Relaxed structures from a DFT study of interstitial C near the interface of SiO2 on 4H-SiC(1-100)

They can include metastable forms and reference structures, such as a clean host or a free molecule. Learned potentials proposed many of the starting structures, and made any amorphous part.

A periodic cell (C81H4O69Si112), relaxed in r2SCAN:
266
Lattice="12.3112 0 0 0 10.0772 0 -0.1149 0.7693 25.09" pbc="T T T"
Si 4.511 5.307 0.217
C 1.501 7.196 0.247
C 4.613 7.199 0.166
H 3.048 10.049 0.174
Si 1.484 5.307 0.335
C 7.75 7.117 0.296
Si 7.698 5.238 0.418
Si 10.753 5.155 0.396
C 10.721 7.041 0.362
Si 6.154 2.746 1.008
Si 3.049 2.793 1.143
C 6.035 4.646 1.125
Si 3.064 7.788 1.137
Si 6.152 7.78 1.114
Si 0 2.662 1.17
Si 9.209 2.712 1.246
C -0.001 4.551 1.194
C 3.029 4.69 1.208
Si 9.228 7.797 1.232
Si 12.28 7.778 1.164
C 6.172 9.648 1.176
C 3.058 9.654 1.2
C 9.214 9.681 1.201
C 12.248 9.654 1.199
C 9.213 4.559 1.26
Si 1.513 0.212 2.048
Si 4.608 0.245 2.021
C 1.541 2.103 2.044
C 4.592 2.14 1.993
C 7.641 2.106 2.038
Si 7.668 0.212 2.088
Si 10.744 0.21 2.112
C 10.768 2.1 2.095
Si 6.098 5.25 2.928
C 6.143 7.143 2.905
C 12.283 7.121 2.935
C 3.061 7.161 2.926
Si 9.212 5.237 2.995
Si 12.292 5.22 2.969
Si 3.049 5.271 2.967
C 9.215 7.135 2.979
Si 1.524 2.725 3.827
Si 4.586 2.73 3.786
Si 7.651 2.725 3.813
C 4.581 4.621 3.835
C 7.647 4.616 3.826
Si 1.516 7.767 3.824
Si 4.601 7.783 3.806
Si 7.668 7.765 3.835
C 1.509 9.654 3.827
C 4.6 9.669 3.809
Si 10.757 2.723 3.854
C 1.518 4.616 3.858
C 10.754 4.611 3.865
Si 10.758 7.756 3.852
C 10.749 9.642 3.867
C 7.676 9.652 3.852
Si -0.019 0.204 4.732
Si 3.056 0.207 4.703
Si 6.129 0.211 4.711
Si 9.211 0.205 4.738
C -0.016 2.099 4.727
C 3.057 2.101 4.703
C 6.122 2.103 4.693
C 9.203 2.102 4.716
Si 1.512 5.244 5.631
Si 4.59 5.247 5.603
Si 7.662 5.244 5.606
Si 10.753 5.244 5.628
C 1.515 7.138 5.611
C 4.599 7.144 5.589
C 7.674 7.137 5.606
C 10.757 7.134 5.624
Si -0.026 2.723 6.497
Si 3.052 2.722 6.475
Si 6.131 2.722 6.462
Si 9.211 2.723 6.495
C -0.031 4.612 6.521
C 3.057 4.612 6.509
C 6.124 4.61 6.481
C 9.21 4.612 6.497
Si -0.022 7.76 6.513
Si 3.061 7.761 6.491
Si 6.138 7.764 6.483
Si 9.215 7.762 6.5
C -0.022 9.647 6.506
C 3.053 9.649 6.484
C 6.137 9.651 6.484
C 9.218 9.65 6.508
C 4.596 2.094 7.333
C 1.507 2.094 7.367
C 7.668 2.097 7.361
C 10.753 2.104 7.401
Si 1.515 10.278 7.38
Si 4.596 10.276 7.358
Si 7.676 10.281 7.376
Si 10.756 10.282 7.399
Si 6.129 5.239 8.246
Si 3.062 5.236 8.291
Si 9.213 5.242 8.275
Si 12.272 5.239 8.298
C -0.028 7.132 8.297
C 3.066 7.131 8.277
C 6.15 7.131 8.25
C 9.218 7.135 8.275
Si 1.497 2.709 9.134
Si 4.602 2.717 9.087
Si 7.668 2.721 9.131
C 7.662 4.608 9.112
Si 4.628 7.745 9.145
C 4.604 9.629 9.126
C 7.685 9.647 9.149
Si 10.755 2.725 9.191
C 1.502 4.599 9.158
C 4.616 4.606 9.176
C 10.732 4.617 9.221
Si 1.521 7.756 9.163
Si 7.681 7.761 9.154
Si 10.739 7.761 9.187
C 1.51 9.641 9.159
C 10.76 9.65 9.177
C 3.062 2.059 9.921
C 6.115 2.081 9.972
C 9.201 2.092 10.032
Si 3.07 10.239 10.01
Si 6.135 10.275 10.002
Si 9.22 10.286 10.049
C -0.009 2.105 10.108
Si -0.018 10.278 10.08
Si 1.5 5.243 10.918
Si 7.655 5.244 10.86
C 1.528 7.134 10.943
C 4.672 7.122 10.929
C 7.688 7.143 10.936
Si 4.658 5.228 10.987
Si 10.725 5.266 11.026
C 10.721 7.158 10.992
Si 3.046 2.708 11.619
Si 6.073 2.682 11.728
Si 9.214 2.694 11.808
C 3.048 4.596 11.752
C 9.127 4.572 11.796
Si 3.122 7.707 11.778
Si -0.025 7.765 11.817
Si 6.18 7.806 11.827
C 3.084 9.577 11.791
C 6.144 9.681 11.772
C 9.224 9.701 11.836
Si -0.008 2.758 11.921
C 6.213 4.556 11.872
C -0.026 4.65 11.909
Si 9.187 7.824 11.865
C -0.015 9.629 11.873
C 1.616 2.057 12.645
C 4.52 2.095 12.61
C 7.609 2.118 12.649
C 10.744 2.091 12.717
Si 1.571 10.229 12.67
Si 4.596 10.281 12.661
Si 7.655 10.327 12.686
Si 10.768 10.295 12.777
O 8.696 4.943 13.172
O 3.31 6.936 13.232
O 12.228 7.088 13.316
Si 7.15 4.451 13.542
Si 3.013 5.346 13.454
O 6.392 7.476 13.451
O 8.994 7.552 13.492
Si 0.107 5.486 13.585
H 10.682 2.477 13.745
O 7.306 2.836 13.903
O 2.115 2.526 13.952
Si 3.758 2.777 14.141
H 4.625 9.818 14.065
O 1.584 5.268 14.191
O 1.714 9.706 14.192
O 7.62 9.695 14.196
O 4.009 4.404 14.341
Si 7.671 8.062 14.317
O 10.826 9.806 14.34
O 11.424 4.943 14.726
O 6.632 5.116 14.889
O 4.156 2.082 15.52
Si 1.759 8.986 15.629
O 2.812 7.747 15.711
O 7.678 7.729 15.898
O 0.244 8.478 15.928
Si 11.204 9.38 15.857
Si 11.331 4.636 16.306
Si 6.081 5.15 16.406
O 10.975 3.071 16.522
O 5.058 6.409 16.507
O 9.974 8.65 16.571
O 11.551 0.592 16.746
O 2.255 10.112 16.694
O 10.09 5.502 16.843
Si 3.952 7.521 16.851
Si 4.157 2.84 16.951
O 5.459 3.771 16.98
O 0.414 4.918 17.121
O 2.939 3.889 17.15
Si 8.537 8.275 17.193
O 4.571 9.019 17.169
O 7.385 5.244 17.314
Si 11.709 1.984 17.473
O 0.937 2.417 17.693
Si 3.507 10.154 17.729
Si 1.494 3.932 17.853
Si 8.851 5.486 17.877
O 7.759 9.543 17.882
O 4.111 1.567 17.964
O 3.133 7.09 18.192
O 8.745 7.076 18.302
O 9.137 4.212 18.866
O 11.089 1.971 18.955
O 2.981 9.595 19.162
O 1.699 4.317 19.408
Si 7.972 10.142 19.395
O 7.895 1.733 19.544
Si 3.166 8.019 19.524
O 9.525 9.711 19.615
Si 8.619 3.163 20.02
O 4.659 7.851 20.099
O 11.571 8.062 20.412
O 6.903 9.337 20.378
O 1.953 7.552 20.453
Si 11.247 2.056 20.564
Si 10.546 9.278 20.787
O 7.726 4.202 20.906
Si 1.133 4.284 20.924
O 9.838 2.731 21.004
O 6.81 6.673 20.951
Si 5.992 8.089 20.956
O 0.154 2.993 21.071
O 0.3 5.671 21.15
Si 0.513 7.283 21.126
O 11.403 10.62 21.139
Si 7.599 5.546 21.779
O 9.478 8.81 21.907
O 2.392 4.126 21.97
O 8.884 6.295 22.456
O 5.462 8.212 22.475
O 0.573 7.892 22.61
O 6.81 4.75 23.065
Si 9.166 7.798 23.1
O 2.939 8.907 23.093
Si 2.725 4.513 23.514
Si 1.412 8.783 23.649
Si 4.485 8.849 23.589
O 0.788 10.305 23.692
O 5.026 10.386 23.677
O 4.078 5.43 23.79
O 10.509 0.837 23.897
O 7.662 0.947 23.894
O 1.449 5.443 23.921
O 10.492 8.033 24.011
O 7.842 8.241 23.955
H 10.629 5.468 24.084
C 7.188 4.719 24.282
Si 11.999 1.043 24.571
Si 6.153 1.057 24.556
Si 9.099 1.221 24.622
O 2.834 3.272 24.586
O 5.737 2.605 24.733
O -0.087 2.664 24.774
O 9.185 2.843 24.829

A periodic cell (C81H4O69Si112), relaxed in r2SCAN:
266
Lattice="12.3112 0 0 0 10.0772 0 -0.1149 0.7693 25.09" pbc="T T T"
C 4.657 7.207 0.147
Si 4.547 5.296 0.166
C 1.534 7.223 0.245
H 3.081 10.062 0.173
Si 1.517 5.333 0.332
Si 7.716 5.268 0.32
C 7.764 7.171 0.347
Si 10.797 5.203 0.37
C 10.749 7.097 0.383
C 6.118 4.602 1.03
Si 6.128 2.713 1.132
Si 3.057 2.815 1.136
Si 3.101 7.797 1.125
Si 6.163 7.811 1.129
Si 0.023 2.694 1.171
C 0.026 4.584 1.195
C 9.227 4.596 1.2
C 3.07 4.707 1.2
Si 0.005 7.809 1.173
C 3.085 9.666 1.198
C 6.198 9.69 1.165
C 9.235 9.717 1.195
C 12.274 9.684 1.195
Si 9.232 2.747 1.26
Si 9.256 7.83 1.271
Si 1.538 0.231 2.046
Si 4.627 0.243 2.028
C 1.562 2.124 2.046
C 4.586 2.14 2.015
Si 7.696 0.232 2.097
Si 10.768 0.235 2.11
C 7.667 2.127 2.072
C 10.788 2.127 2.094
Si 6.136 5.247 2.889
C -0.001 7.142 2.939
C 6.16 7.146 2.9
C 3.086 7.172 2.92
Si 0.005 5.241 2.967
Si 3.078 5.284 2.958
Si 9.231 5.257 2.969
C 9.241 7.152 2.997
Si 1.545 2.74 3.83
Si 4.601 2.74 3.808
Si 7.68 2.74 3.838
C 4.616 4.628 3.814
C 7.675 4.629 3.814
C 10.77 4.627 3.85
Si 1.543 7.781 3.824
Si 4.621 7.784 3.809
Si 7.687 7.772 3.84
C 1.532 9.668 3.825
C 4.624 9.674 3.811
Si 10.779 2.74 3.857
C 1.544 4.631 3.854
Si 10.786 7.772 3.86
C 7.696 9.659 3.853
C 10.771 9.66 3.864
Si 0.003 0.217 4.733
Si 3.077 0.215 4.707
Si 6.151 0.218 4.717
Si 9.233 0.215 4.742
C 0.005 2.114 4.726
C 3.075 2.111 4.709
C 6.142 2.112 4.699
C 9.229 2.112 4.725
Si 1.533 5.255 5.628
Si 4.615 5.254 5.595
Si 7.683 5.255 5.602
Si 10.769 5.256 5.623
C 1.536 7.15 5.609
C 7.691 7.147 5.607
C 10.778 7.146 5.626
C 4.617 7.151 5.589
Si -0.007 2.733 6.5
Si 3.069 2.73 6.482
Si 6.149 2.73 6.47
Si 9.232 2.733 6.503
C -0.013 4.622 6.515
C 3.079 4.62 6.502
C 6.145 4.617 6.476
C 9.228 4.622 6.494
Si -0.001 7.77 6.514
Si 3.079 7.768 6.493
Si 6.154 7.771 6.485
Si 9.233 7.771 6.501
C -0.003 9.657 6.505
C 3.072 9.656 6.485
C 6.155 9.658 6.486
C 9.236 9.659 6.508
C 4.614 2.1 7.337
C 1.524 2.102 7.368
C 7.687 2.104 7.364
C 10.773 2.112 7.403
Si 1.533 10.286 7.383
Si 4.614 10.283 7.362
Si 7.694 10.288 7.38
Si 10.774 10.29 7.401
Si 6.144 5.244 8.247
C 6.163 7.136 8.248
Si -0.025 5.246 8.297
Si 3.078 5.242 8.29
Si 9.228 5.249 8.276
C -0.012 7.139 8.295
C 3.08 7.137 8.276
C 9.233 7.141 8.271
Si 1.512 2.715 9.138
Si 4.616 2.722 9.092
Si 7.682 2.726 9.137
C 7.676 4.612 9.112
Si 4.64 7.749 9.146
C 4.619 9.633 9.125
C 7.7 9.652 9.149
Si 10.77 2.731 9.195
C 1.516 4.605 9.156
C 4.63 4.61 9.175
C 10.745 4.622 9.22
Si 1.535 7.761 9.166
Si 7.696 7.766 9.151
Si 10.754 7.766 9.185
C 1.525 9.647 9.159
C 10.774 9.656 9.175
C 3.077 2.064 9.924
C 6.128 2.084 9.976
C 9.215 2.098 10.034
Si 3.085 10.243 10.012
Si 6.149 10.278 10.006
C 0.004 2.109 10.106
Si -0.005 10.283 10.082
Si 9.234 10.292 10.052
Si 1.509 5.246 10.921
Si 7.663 5.246 10.864
C 1.538 7.137 10.944
C 4.68 7.122 10.925
C 7.699 7.145 10.925
Si 4.667 5.229 10.991
Si 10.733 5.269 11.03
C 10.734 7.161 10.983
Si 3.057 2.711 11.626
Si 6.082 2.68 11.737
Si 9.223 2.696 11.813
C 3.056 4.599 11.755
C 9.132 4.574 11.803
Si 3.132 7.709 11.78
Si -0.017 7.766 11.819
Si 6.189 7.805 11.814
C 3.095 9.58 11.789
C 6.154 9.68 11.772
C 9.238 9.703 11.836
Si 0 2.763 11.919
C 6.221 4.555 11.874
C -0.019 4.654 11.909
Si 9.2 7.827 11.851
C -0.006 9.631 11.872
C 1.621 2.059 12.639
C 4.526 2.096 12.622
C 7.618 2.11 12.655
C 10.755 2.096 12.715
Si 1.58 10.232 12.665
Si 4.606 10.281 12.666
Si 7.666 10.317 12.693
Si 10.78 10.301 12.784
O 8.696 4.937 13.18
O 3.317 6.937 13.232
O 12.222 7.086 13.315
O 6.401 7.447 13.426
Si 3.011 5.349 13.461
O 9.011 7.537 13.469
Si 7.149 4.445 13.553
Si 0.1 5.484 13.595
H 10.697 2.478 13.743
O 2.109 2.53 13.946
O 7.311 2.828 13.905
H 4.637 9.811 14.067
Si 3.75 2.775 14.157
O 1.581 5.275 14.193
O 1.724 9.705 14.181
O 7.629 9.659 14.192
Si 7.68 8.023 14.294
O 3.999 4.403 14.351
O 10.844 9.84 14.352
O 11.408 4.932 14.723
O 6.605 5.088 14.898
O 4.114 2.08 15.542
Si 1.756 8.993 15.622
O 2.801 7.752 15.71
O 7.671 7.627 15.851
O 0.246 8.482 15.912
Si 11.187 9.351 15.863
Si 11.273 4.563 16.291
O 10.957 2.98 16.448
Si 6.033 5.143 16.411
O 5.026 6.413 16.488
O 9.968 8.531 16.482
O 2.241 10.128 16.677
O 9.999 5.367 16.833
Si 3.927 7.519 16.863
O 11.452 10.583 16.856
Si 4.097 2.83 16.982
O 5.381 3.781 16.988
O 0.337 4.851 17.134
Si 8.541 8.172 17.137
O 2.855 3.844 17.206
O 4.541 9.015 17.195
O 7.314 5.232 17.34
Si 11.62 1.94 17.502
O 0.854 2.351 17.743
Si 3.468 10.148 17.743
O 7.742 9.436 17.778
Si 1.402 3.871 17.896
Si 8.789 5.42 17.907
O 4.077 1.555 17.989
O 3.111 7.075 18.197
O 8.762 7.02 18.277
O 9.022 4.183 18.931
O 10.949 2.035 18.96
O 2.894 9.58 19.151
O 7.835 1.591 19.348
Si 7.928 10.029 19.288
O 1.553 4.272 19.452
Si 3.107 8.009 19.528
O 9.483 9.608 19.551
Si 8.357 3.056 19.941
O 4.564 7.884 20.165
O 6.877 9.249 20.289
O 1.883 7.526 20.43
O 11.531 8.081 20.466
Si 11.026 2.106 20.577
O 7.127 3.831 20.601
O 6.769 6.573 20.776
Si 10.475 9.281 20.767
Si 5.992 7.994 20.893
O 9.563 2.683 20.995
Si 0.988 4.268 20.966
O -0.086 3.054 21.125
O 11.253 10.663 21.129
Si 6.117 5.026 21.181
O 0.225 5.689 21.215
Si 0.472 7.291 21.155
O 9.408 8.815 21.904
O 2.259 4.057 21.997
O 5.551 8.212 22.462
O 0.601 7.92 22.631
O 7.061 4.932 22.929
O 8.715 6.427 22.866
O 2.994 8.943 23.095
Si 9.132 8.009 23.228
Si 2.707 4.504 23.489
C 7.784 5.73 23.527
Si 1.46 8.817 23.642
Si 4.56 8.876 23.552
O 0.823 10.338 23.691
O 5.079 10.435 23.678
O 4.056 5.435 23.759
O 10.536 0.924 23.898
O 7.703 1.018 23.856
O 1.452 5.45 23.932
H 10.724 5.554 24.048
O 10.51 8.2 24.056
O 7.839 8.505 24.085
Si 6.212 1.126 24.539
Si 12.034 1.081 24.564
Si 9.119 1.284 24.614
O 2.862 3.277 24.587
O -0.054 2.701 24.778
O 5.95 2.73 24.754
O 9.145 2.907 24.837

A periodic cell (C81H4O69Si112, charge +1, net moment 1 μB), relaxed in r2SCAN:
266
Lattice="12.3112 0 0 0 10.0772 0 -0.1149 0.7693 25.09" pbc="T T T"
C 4.659 7.205 0.14
Si 4.548 5.293 0.158
C 1.534 7.225 0.24
H 3.08 10.064 0.169
Si 1.518 5.337 0.331
C 7.768 7.175 0.344
Si 10.804 5.208 0.378
Si 7.723 5.271 0.36
C 10.755 7.101 0.393
C 6.121 4.599 1.021
Si 6.13 2.708 1.134
Si 3.058 2.811 1.136
Si 3.099 7.798 1.127
Si 6.16 7.813 1.131
Si 0.025 2.693 1.17
C 0.03 4.584 1.191
C 9.235 4.596 1.202
C 3.074 4.705 1.187
Si 0.012 7.814 1.181
C 3.087 9.666 1.194
C 6.2 9.691 1.161
C 9.237 9.72 1.193
C 12.276 9.687 1.193
Si 9.235 2.744 1.264
Si 9.262 7.836 1.278
Si 1.541 0.231 2.048
Si 4.626 0.242 2.03
C 1.564 2.124 2.043
C 4.588 2.139 2.009
Si 7.698 0.232 2.101
Si 10.772 0.237 2.113
C 7.669 2.128 2.07
C 10.79 2.128 2.091
Si 6.137 5.248 2.897
C 0.002 7.143 2.939
C 6.163 7.146 2.895
C 3.088 7.171 2.916
Si 0.009 5.242 2.97
Si 3.08 5.284 2.955
Si 9.236 5.259 2.981
C 9.243 7.153 2.996
Si 1.547 2.74 3.831
Si 4.603 2.738 3.81
Si 7.682 2.739 3.842
C 1.547 4.63 3.848
C 4.617 4.627 3.809
C 7.677 4.629 3.812
C 10.774 4.627 3.848
Si 1.545 7.781 3.828
Si 4.621 7.785 3.811
Si 7.688 7.773 3.844
C 1.534 9.668 3.823
C 4.626 9.673 3.809
Si 10.781 2.74 3.86
Si 10.79 7.774 3.865
C 7.697 9.66 3.852
C 10.773 9.66 3.862
Si 0.006 0.218 4.736
Si 3.078 0.215 4.709
Si 6.152 0.218 4.72
Si 9.235 0.215 4.745
C 0.007 2.114 4.724
C 3.077 2.11 4.706
C 6.143 2.111 4.697
C 9.231 2.113 4.723
Si 1.536 5.255 5.629
Si 4.616 5.254 5.596
Si 7.684 5.255 5.606
Si 10.771 5.256 5.626
C 1.538 7.149 5.607
C 7.691 7.146 5.606
C 10.779 7.146 5.625
C 4.618 7.15 5.586
Si -0.006 2.733 6.501
Si 3.071 2.729 6.483
Si 6.15 2.729 6.472
Si 9.233 2.732 6.505
C -0.011 4.622 6.513
C 3.081 4.62 6.499
C 6.145 4.616 6.474
C 9.23 4.621 6.492
Si 0 7.77 6.516
Si 3.08 7.768 6.495
Si 6.154 7.771 6.487
Si 9.235 7.771 6.503
C -0.002 9.657 6.504
C 3.073 9.656 6.484
C 6.156 9.658 6.485
C 9.237 9.658 6.508
C 4.615 2.1 7.335
C 1.526 2.102 7.366
C 7.688 2.103 7.363
C 10.774 2.112 7.401
Si 1.534 10.285 7.385
Si 4.614 10.283 7.364
Si 7.695 10.287 7.381
Si 10.775 10.29 7.403
Si 6.144 5.244 8.248
C 6.163 7.136 8.247
Si -0.024 5.246 8.298
Si 3.078 5.242 8.291
Si 9.228 5.248 8.278
C -0.011 7.139 8.294
C 3.08 7.136 8.275
C 9.234 7.141 8.27
Si 1.512 2.714 9.138
Si 4.617 2.721 9.093
Si 7.683 2.725 9.138
C 7.676 4.611 9.111
Si 4.64 7.748 9.146
C 4.619 9.632 9.126
C 7.7 9.651 9.149
Si 10.77 2.731 9.196
C 1.517 4.604 9.155
C 4.63 4.609 9.175
C 10.746 4.622 9.219
Si 1.536 7.76 9.167
Si 7.696 7.765 9.151
Si 10.755 7.766 9.185
C 1.525 9.646 9.16
C 10.774 9.655 9.175
C 3.077 2.062 9.922
C 6.129 2.083 9.975
C 9.215 2.097 10.033
Si 3.084 10.242 10.014
Si 6.149 10.277 10.006
C 0.004 2.109 10.105
Si -0.006 10.283 10.083
Si 9.234 10.291 10.053
Si 1.509 5.246 10.922
Si 7.663 5.245 10.863
C 1.538 7.136 10.944
C 4.679 7.121 10.923
C 7.699 7.144 10.924
Si 4.667 5.228 10.991
Si 10.733 5.269 11.029
C 10.734 7.16 10.983
Si 3.057 2.711 11.623
Si 6.082 2.678 11.736
Si 9.222 2.695 11.813
C 3.056 4.597 11.755
C 9.133 4.573 11.803
Si 3.132 7.707 11.781
Si -0.017 7.766 11.819
Si 6.188 7.803 11.811
Si 9.201 7.825 11.849
C 3.094 9.578 11.792
C 6.153 9.678 11.772
C 9.237 9.702 11.838
Si 0 2.763 11.918
C 6.221 4.553 11.874
C -0.019 4.654 11.91
C -0.007 9.631 11.874
C 1.62 2.061 12.636
C 4.526 2.094 12.62
C 7.618 2.108 12.655
C 10.754 2.096 12.714
Si 1.579 10.236 12.663
Si 4.605 10.279 12.665
Si 7.665 10.315 12.693
Si 10.779 10.303 12.783
O 8.697 4.934 13.181
O 3.317 6.934 13.233
O 12.224 7.088 13.317
O 6.397 7.44 13.423
Si 7.151 4.44 13.55
Si 3.01 5.346 13.461
O 9.011 7.534 13.469
Si 0.102 5.486 13.594
H 10.696 2.478 13.742
O 2.108 2.533 13.943
O 7.311 2.825 13.907
Si 3.749 2.773 14.149
H 4.638 9.81 14.067
O 1.58 5.273 14.197
O 1.716 9.73 14.19
O 7.626 9.654 14.193
Si 7.676 8.018 14.284
O 3.999 4.4 14.356
O 10.837 9.848 14.357
O 11.405 4.942 14.726
O 6.617 5.079 14.905
O 4.108 2.071 15.536
Si 1.748 9.003 15.619
O 2.796 7.764 15.693
O 7.664 7.618 15.846
O 0.241 8.487 15.916
Si 11.181 9.352 15.861
Si 11.264 4.557 16.284
O 10.953 2.972 16.441
Si 6.015 5.137 16.398
O 5.011 6.409 16.477
O 9.966 8.524 16.485
O 2.232 10.119 16.698
O 9.975 5.34 16.835
Si 3.918 7.521 16.84
O 11.433 10.573 16.879
Si 4.085 2.823 16.97
O 5.365 3.78 16.993
O 0.316 4.845 17.148
Si 8.535 8.168 17.12
O 2.838 3.83 17.2
O 4.542 9.009 17.195
O 7.276 5.239 17.366
Si 11.606 1.937 17.502
Si 3.473 10.145 17.742
O 0.834 2.346 17.773
O 7.733 9.433 17.769
Si 1.39 3.866 17.896
Si 8.763 5.424 17.892
O 4.078 1.554 17.99
O 3.093 7.074 18.174
O 8.747 7.02 18.276
O 10.912 2.054 18.957
O 8.968 4.205 18.961
O 2.931 9.576 19.169
Si 7.922 10.019 19.271
O 7.811 1.586 19.358
O 1.565 4.279 19.451
Si 3.094 7.996 19.506
O 9.471 9.613 19.552
Si 8.381 3.024 19.929
O 4.556 7.802 20.15
O 6.863 9.236 20.276
O 1.882 7.515 20.422
O 11.529 8.075 20.455
Si 11.035 2.106 20.572
O 7.129 3.788 20.66
O 6.758 6.58 20.791
Si 10.482 9.279 20.751
Si 5.951 8.029 20.89
O 9.563 2.681 21.003
Si 0.994 4.271 20.961
O -0.081 3.054 21.121
O 11.254 10.66 21.117
O 0.221 5.687 21.217
Si 0.472 7.289 21.151
Si 6.417 5.071 21.299
O 9.408 8.798 21.886
O 2.278 4.07 21.986
O 5.537 8.205 22.456
O 0.6 7.927 22.62
O 7.019 5.006 22.932
O 8.692 6.441 22.869
O 2.992 8.947 23.087
Si 9.155 8.055 23.244
Si 2.699 4.503 23.494
C 7.81 5.779 23.549
Si 1.456 8.821 23.64
Si 4.549 8.883 23.562
O 4.075 5.419 23.732
O 0.82 10.341 23.683
O 5.093 10.433 23.664
O 10.534 0.927 23.893
O 7.709 1.018 23.85
O 1.456 5.461 23.924
H 10.715 5.574 24.048
O 10.528 8.205 24.059
O 7.838 8.503 24.075
Si 6.218 1.125 24.541
Si 12.035 1.084 24.564
Si 9.121 1.291 24.617
O 2.859 3.275 24.581
O 5.96 2.734 24.742
O -0.055 2.705 24.773
O 9.139 2.917 24.831
